Computed values

low-density non-crystalline InGaZnO4 (mass density 4.75 g/cm³), Ga atom (neighbours O at 1.83, 1.86 and 1.91 Å; nearest metal Ga at 3.18 Å; 2.68 Å from the defect) with the most spin in its sphere at an O vacancy holding one H (charge 0; as H on metal; the missing O was bonded to 2 Ga and 1 Zn; nearest metals Zn at 1.7 Å, Ga at 1.7 Å, Ga at 2.7 Å, Ga at 3.6 Å and In at 3.8 Å)
functional: LAK on r2SCAN geometries
remark: not checked against measurements; a learned potential made the glass; it may ionize in a larger cell; the isotropic part lacks core polarization; this form is never the stable one in HSE06
⁶⁹Ga isotropic hyperfine coupling constant: 1936 MHz
⁶⁹Ga hyperfine tensor principal component with the smallest absolute value: 1879 MHz
⁶⁹Ga hyperfine tensor eigenvalue of second-largest magnitude: 1881 MHz
⁶⁹Ga hyperfine principal value (largest in magnitude): 2050 MHz

amorphous oxide of Ga and Zn in the atomic ratio 2:1, Ga atom (neighbours O at 1.83, 1.85, 1.87 and 1.88 Å; nearest metal Ga at 3.03 Å; 4.53 Å from the defect) at an O vacancy (charge +1; the missing O was bonded to 2 Ga and 1 Zn; nearest metals Ga at 1.7 Å, Ga at 1.8 Å, Zn at 2.2 Å, Zn at 3.0 Å and Ga at 3.0 Å)
functional: HSE06 on r2SCAN geometries
remark: not checked against measurements; a learned potential made the glass; this method's Ga and In couplings were 30 to 70% too small in two measured radicals; the isotropic part lacks core polarization; this form is never the stable one in HSE06
⁶⁹Ga isotropic hyperfine coupling constant: 52.2 MHz
⁶⁹Ga hyperfine tensor principal component with the smallest absolute value: 49.6 MHz
⁶⁹Ga hyperfine tensor eigenvalue of second-largest magnitude: 49.9 MHz
⁶⁹Ga hyperfine principal value (largest in magnitude): 57.3 MHz

amorphous oxide of Ga and Zn in the atomic ratio 1:1, Ga atom (neighbours O at 1.82, 1.83, 1.86 and 1.90 Å; nearest metal Ga at 3.10 Å; 4.42 Å from the defect) at an O vacancy holding one H (charge 0; as H on metal; the missing O was bonded to 2 Ga and 1 Zn; nearest metals Ga at 1.6 Å, Ga at 1.9 Å, Zn at 2.5 Å, Zn at 3.0 Å and Zn at 3.3 Å)
functional: r2SCAN meta-GGA
remark: not checked against measurements; a learned potential made the glass; this method's Ga and In couplings were 30 to 70% too small in two measured radicals; the isotropic part lacks core polarization; this form is never the stable one in HSE06
⁶⁹Ga isotropic hyperfine coupling constant: 23.9 MHz
⁶⁹Ga hyperfine tensor principal component with the smallest absolute value: 22.5 MHz
⁶⁹Ga hyperfine tensor eigenvalue of second-largest magnitude: 22.9 MHz
⁶⁹Ga hyperfine principal value (largest in magnitude): 26.5 MHz

amorphous Ga2O3, Ga atom (neighbours O at 1.85, 1.92, 1.93, 1.95 and 1.97 Å; nearest metal Ga at 2.84 Å; 5.08 Å from the defect) at an O vacancy (charge +1; the missing O was bonded to 4 Ga; nearest metals Ga at 1.8 Å, Ga at 2.2 Å, Ga at 2.2 Å, Ga at 2.3 Å and Ga at 3.4 Å)
functional: LAK on r2SCAN geometries
remark: not checked against measurements; a learned potential made the glass; the isotropic part lacks core polarization; this form is never the stable one in HSE06
⁶⁹Ga isotropic hyperfine coupling constant: 59.6 MHz
⁶⁹Ga hyperfine tensor principal component with the smallest absolute value: 56.9 MHz
⁶⁹Ga hyperfine tensor eigenvalue of second-largest magnitude: 57.1 MHz
⁶⁹Ga hyperfine principal value (largest in magnitude): 64.9 MHz

amorphous InGaZnO_x (In/Ga/Zn molar ratio 1/1/4), Ga atom (neighbours O at 1.83, 1.85, 1.85 and 1.87 Å; nearest metal In at 2.86 Å; 3.19 Å from the defect) at interstitial H (charge 0; as H on metal; nearest metals Zn at 1.7 Å, Zn at 1.8 Å, Ga at 3.1 Å, Ga at 3.2 Å and Zn at 3.7 Å)
functional: LAK on r2SCAN geometries
remark: a learned potential made the glass; the structure isn't a minimum in HSE06; the isotropic part lacks core polarization; this form is never the stable one in HSE06
⁶⁹Ga isotropic hyperfine coupling constant: -49.9 MHz
⁶⁹Ga hyperfine tensor principal component with the smallest absolute value: -47.3 MHz
⁶⁹Ga hyperfine tensor eigenvalue of second-largest magnitude: -50.8 MHz
⁶⁹Ga hyperfine principal value (largest in magnitude): -51.7 MHz

amorphous oxide of Ga and Zn in the atomic ratio 5:1, Ga atom (neighbours O at 1.83, 1.86, 1.87, 1.94 and 2.13 Å; nearest metal Ga at 2.91 Å; 5.11 Å from the defect) at an O vacancy (charge +1; the missing O was bonded to 3 Ga; nearest metals Ga at 1.9 Å, Ga at 2.1 Å, Ga at 2.4 Å, Ga at 2.4 Å and Ga at 3.2 Å)
functional: LAK on r2SCAN geometries
remark: not checked against measurements; a learned potential made the glass; the isotropic part lacks core polarization; this form is never the stable one in HSE06
⁶⁹Ga isotropic hyperfine coupling constant: 31.6 MHz
⁶⁹Ga hyperfine tensor principal component with the smallest absolute value: 29.9 MHz
⁶⁹Ga hyperfine tensor eigenvalue of second-largest magnitude: 30.3 MHz
⁶⁹Ga hyperfine principal value (largest in magnitude): 34.6 MHz

amorphous In-Ga-Zn oxide (In:Ga:Zn = 1:4:1), Ga atom (neighbours O at 1.81, 1.83 and 1.88 Å; nearest metal Zn at 2.96 Å; 2.09 Å from the defect) with the most spin in its sphere at interstitial H (charge 0; as a hydroxyl; nearest metals Ga at 2.1 Å, Ga at 2.4 Å, Zn at 2.4 Å, Ga at 2.6 Å and Ga at 3.3 Å)
functional: HSE06 on r2SCAN geometries
remark: not checked against measurements; a learned potential made the glass; it may ionize in a larger cell; this method's Ga and In couplings were 30 to 70% too small in two measured radicals; the isotropic part lacks core polarization; this form is never the stable one in HSE06
⁶⁹Ga isotropic hyperfine coupling constant: 2160 MHz
⁶⁹Ga hyperfine tensor principal component with the smallest absolute value: 2080 MHz
⁶⁹Ga hyperfine tensor eigenvalue of second-largest magnitude: 2083 MHz
⁶⁹Ga hyperfine principal value (largest in magnitude): 2317 MHz

amorphous InGaZnO_x (In/Ga/Zn molar ratio 1/3/6), Ga atom (neighbours O at 1.84, 1.86 and 1.86 Å; nearest metal Ga at 2.61 Å; 3.25 Å from the defect) with the most spin in its sphere at an O vacancy holding one H (charge 0; as H on metal; the missing O was bonded to 1 Ga and 3 Zn; nearest metals Zn at 1.5 Å, Ga at 2.1 Å, Zn at 2.6 Å, Zn at 3.1 Å and Ga at 3.2 Å)
functional: HSE06 on r2SCAN geometries
remark: not checked against measurements; a learned potential made the glass; this method's Ga and In couplings were 30 to 70% too small in two measured radicals; the isotropic part lacks core polarization; this form is never the stable one in HSE06
⁶⁹Ga isotropic hyperfine coupling constant: 1046 MHz
⁶⁹Ga hyperfine tensor principal component with the smallest absolute value: 975 MHz
⁶⁹Ga hyperfine tensor eigenvalue of second-largest magnitude: 981 MHz
⁶⁹Ga hyperfine principal value (largest in magnitude): 1182 MHz

amorphous InGaZnO_x (In/Ga/Zn molar ratio 1/3/2), Ga atom (neighbours O at 1.86, 1.86 and 1.88 Å; nearest metal Zn at 3.05 Å; 1.71 Å from the defect) with the most spin in its sphere at an O vacancy (charge +1; the missing O was bonded to 1 In, 1 Ga and 1 Zn; nearest metals Ga at 1.7 Å, Zn at 2.0 Å, In at 2.5 Å, Ga at 3.1 Å and In at 3.4 Å)
functional: HSE06 on r2SCAN geometries
remark: not checked against measurements; a learned potential made the glass; this method's Ga and In couplings were 30 to 70% too small in two measured radicals; the isotropic part lacks core polarization; this form is never the stable one in HSE06
⁶⁹Ga isotropic hyperfine coupling constant: 1539 MHz
⁶⁹Ga hyperfine tensor principal component with the smallest absolute value: 1474 MHz
⁶⁹Ga hyperfine tensor eigenvalue of second-largest magnitude: 1475 MHz
⁶⁹Ga hyperfine principal value (largest in magnitude): 1667 MHz

amorphous InGaZnO_x (In/Ga/Zn molar ratio 1/2/1), Ga atom (neighbours O at 1.87, 1.88, 1.89, 1.94 and 2.11 Å; nearest metal Ga at 2.92 Å; 3.05 Å from the defect) at interstitial H (charge 0; as H on metal; nearest metals Ga at 1.7 Å, Ga at 2.7 Å, In at 2.9 Å, Ga at 3.0 Å and Ga at 3.1 Å)
functional: r2SCAN meta-GGA
remark: a learned potential made the glass; this method's Ga and In couplings were 30 to 70% too small in two measured radicals; the isotropic part lacks core polarization; this form is never the stable one in HSE06
⁶⁹Ga isotropic hyperfine coupling constant: -8.4 MHz
⁶⁹Ga hyperfine tensor principal component with the smallest absolute value: -7.1 MHz
⁶⁹Ga hyperfine tensor eigenvalue of second-largest magnitude: -8.9 MHz
⁶⁹Ga hyperfine principal value (largest in magnitude): -9.3 MHz

amorphous In-Ga oxide (In:Ga = 1:1), Ga atom (neighbours O at 1.87, 1.88, 1.88, 1.93 and 2.11 Å; nearest metal Ga at 3.12 Å; 5.09 Å from the defect) at an O vacancy holding one H (charge 0; as H on metal; the missing O was bonded to 3 In and 1 Ga; nearest metals In at 1.6 Å, Ga at 2.2 Å, In at 2.3 Å, In at 3.3 Å and Ga at 3.6 Å)
functional: HSE06 on r2SCAN geometries
remark: not checked against measurements; a learned potential made the glass; this method's Ga and In couplings were 30 to 70% too small in two measured radicals; the isotropic part lacks core polarization; this form is never the stable one in HSE06
⁶⁹Ga isotropic hyperfine coupling constant: 25.2 MHz
⁶⁹Ga hyperfine tensor principal component with the smallest absolute value: 23.3 MHz
⁶⁹Ga hyperfine tensor eigenvalue of second-largest magnitude: 23.6 MHz
⁶⁹Ga hyperfine principal value (largest in magnitude): 28.7 MHz

amorphous InGaZnO_x (In/Ga/Zn molar ratio 4/2/3), Ga atom (neighbours O at 1.80, 1.83 and 1.93 Å; nearest metal Zn at 2.78 Å; 1.67 Å from the defect) with the most spin in its sphere at an O vacancy (charge +1; the missing O was bonded to 1 In, 1 Ga and 2 Zn; nearest metals Ga at 1.7 Å, Zn at 2.1 Å, Zn at 2.2 Å, In at 2.4 Å and Zn at 3.5 Å)
functional: HSE06 on r2SCAN geometries
remark: not checked against measurements; a learned potential made the glass; this method's Ga and In couplings were 30 to 70% too small in two measured radicals; the isotropic part lacks core polarization; this form is never the stable one in HSE06
⁶⁹Ga isotropic hyperfine coupling constant: 1818 MHz
⁶⁹Ga hyperfine tensor principal component with the smallest absolute value: 1745 MHz
⁶⁹Ga hyperfine tensor eigenvalue of second-largest magnitude: 1749 MHz
⁶⁹Ga hyperfine principal value (largest in magnitude): 1961 MHz

amorphous oxide of Ga and Zn in the atomic ratio 1:2, Ga atom (neighbours O at 1.84, 1.84, 1.86 and 1.88 Å; nearest metal Zn at 2.75 Å; 4.42 Å from the defect) at an O vacancy (charge +1; the missing O was bonded to 4 Zn; nearest metals Zn at 1.7 Å, Zn at 2.1 Å, Zn at 2.1 Å, Zn at 2.6 Å and Zn at 3.2 Å)
functional: r2SCAN meta-GGA
remark: not checked against measurements; a learned potential made the glass; this method's Ga and In couplings were 30 to 70% too small in two measured radicals; the isotropic part lacks core polarization; this form is never the stable one in HSE06
⁶⁹Ga isotropic hyperfine coupling constant: 116 MHz
⁶⁹Ga hyperfine tensor principal component with the smallest absolute value: 112 MHz
⁶⁹Ga hyperfine tensor eigenvalue of second-largest magnitude: 112 MHz
⁶⁹Ga hyperfine principal value (largest in magnitude): 125 MHz

amorphous oxide of Ga and Zn in the atomic ratio 1:5, Ga atom (neighbours O at 1.85, 1.85 and 1.89 Å; nearest metal Zn at 2.61 Å; 2.51 Å from the defect) with the most spin in its sphere at an O vacancy holding one H (charge 0; as H on metal; the missing O was bonded to 2 Ga and 1 Zn; nearest metals Ga at 1.9 Å, Ga at 2.0 Å, Ga at 2.5 Å, Zn at 2.5 Å and Zn at 3.1 Å)
functional: LAK on r2SCAN geometries
remark: not checked against measurements; a learned potential made the glass; the isotropic part lacks core polarization; this form is never the stable one in HSE06
⁶⁹Ga isotropic hyperfine coupling constant: 1895 MHz
⁶⁹Ga hyperfine tensor principal component with the smallest absolute value: 1818 MHz
⁶⁹Ga hyperfine tensor eigenvalue of second-largest magnitude: 1821 MHz
⁶⁹Ga hyperfine principal value (largest in magnitude): 2046 MHz

amorphous oxide of In and Ga in the atomic ratio 1:5, Ga atom (neighbours O at 1.85, 1.88 and 1.90 Å; nearest metal Ga at 3.18 Å; 2.13 Å from the defect) with the most spin in its sphere at interstitial H (charge 0; as a hydroxyl; nearest metals Ga at 2.1 Å, Ga at 2.4 Å, In at 2.7 Å, Ga at 2.7 Å and Ga at 3.3 Å)
functional: HSE06 on r2SCAN geometries
remark: not checked against measurements; a learned potential made the glass; this method's Ga and In couplings were 30 to 70% too small in two measured radicals; the isotropic part lacks core polarization; this form is never the stable one in HSE06
⁶⁹Ga isotropic hyperfine coupling constant: 2991 MHz
⁶⁹Ga hyperfine tensor principal component with the smallest absolute value: 2909 MHz
⁶⁹Ga hyperfine tensor eigenvalue of second-largest magnitude: 2910 MHz
⁶⁹Ga hyperfine principal value (largest in magnitude): 3153 MHz

amorphous oxide of In and Ga in the atomic ratio 1:2, Ga atom (neighbours O at 1.81, 1.83, 1.89 and 1.89 Å; nearest metal Ga at 2.99 Å; 4.85 Å from the defect) at an O vacancy holding one H (charge 0; as H on metal; the missing O was bonded to 2 Ga; nearest metals Ga at 1.6 Å, Ga at 1.9 Å, Ga at 2.6 Å, In at 3.2 Å and Ga at 3.5 Å)
functional: HSE06 on r2SCAN geometries
remark: not checked against measurements; a learned potential made the glass; it may ionize in a larger cell; this method's Ga and In couplings were 30 to 70% too small in two measured radicals; the isotropic part lacks core polarization; this form is never the stable one in HSE06
⁶⁹Ga isotropic hyperfine coupling constant: 72.2 MHz
⁶⁹Ga hyperfine tensor principal component with the smallest absolute value: 69.9 MHz
⁶⁹Ga hyperfine tensor eigenvalue of second-largest magnitude: 70.1 MHz
⁶⁹Ga hyperfine principal value (largest in magnitude): 76.6 MHz

amorphous InGaZnO_x (In/Ga/Zn molar ratio 2/3/1), Ga atom (neighbours O at 1.86, 1.87 and 1.93 Å; nearest metal Ga at 3.04 Å; 1.7 Å from the defect) with the most spin in its sphere at an O vacancy (charge +1; the missing O was bonded to 1 In and 2 Ga; nearest metals Ga at 1.7 Å, In at 2.1 Å, Ga at 2.6 Å, Ga at 2.6 Å and Ga at 3.4 Å)
functional: LAK on r2SCAN geometries
remark: not checked against measurements; a learned potential made the glass; the isotropic part lacks core polarization; this form is never the stable one in HSE06
⁶⁹Ga isotropic hyperfine coupling constant: 2650 MHz
⁶⁹Ga hyperfine tensor principal component with the smallest absolute value: 2573 MHz
⁶⁹Ga hyperfine tensor eigenvalue of second-largest magnitude: 2576 MHz
⁶⁹Ga hyperfine principal value (largest in magnitude): 2801 MHz